DFT results

Sc$_{2}$TlInSe$_{4}$ in P2/m, #10 / r2SCANh+SOC / energy of mixing from ScInSe2 and ScTlSe2 in the R-3m structure: 0.514 meV/atom